{"formula": "Sc2Mn2Ge2C", "sg": "I4/mmm", "xc": "r2SCAN meta-GGA", "Sc 3d PDOS at E_F (states/eV/Sc atom)": 0.59, "Mn 3d PDOS at E_F (states/eV/Mn atom)": 0.51, "Ge 4s PDOS at E_F (states/eV/Ge atom)": 0.014, "Ge 4p PDOS at E_F (states/eV/Ge atom)": 0.27, "C 2p PDOS at E_F (states/eV/C atom)": 0.15}
{"formula": "Sc8ZnC4", "sg": "C2/m", "xc": "r2SCAN meta-GGA", "Sc 3d PDOS at E_F (states/eV/Sc atom)": 0.66, "Zn 3d PDOS at E_F (states/eV/Zn atom)": 0.005, "C 2p PDOS at E_F (states/eV/C atom)": 0.049}